Computed values

GGA-PBEsol gives tetragonal NaZn2AlO4 (#121) an E_form of -2.00 eV per atom.
r²SCAN predicts that Li2ScTlS2Se2 (P1) (-2.25% uniaxial strain along [010], other dimensions held) has a frequency of the lowest Γ-point optical mode (negative values denote imaginary frequencies) of 61.64 1/cm.
HSE predicts that tetragonal Sr2Cr3As2O2 (#119) (external pressure of 4 GPa) has a magnetic moment of 0.34 Bohr magnetons per atom.
GGA-PBEsol predicts that ScIn4N5 (I-4m2) has a frequency of the lowest Γ-point optical mode (negative values denote imaginary frequencies) of 72.43 1/cm, an orientation-averaged phonon thermal conductivity at room temperature of 47.55 W/mK, a lattice contribution to the thermal conductivity normal to the c axis at room temperature of 56.87 W/mK and an average lattice thermal conductivity of the isotopically pure crystal at room temperature of 47.85 W/mK.